DFT results

r²SCAN predicts that a near-interface C_O defect in a-Al₂O₃/In₂O₃(001) (bixbyite) (0.4 Å into the amorphous Al2O3 from interface 1) (remark: one site in one model; one charge is only metastable; the same calculation in HSE06 missed its lab check) has an E(-1/-2) − E_V in bixbyite In₂O₃ of 1.71 eV.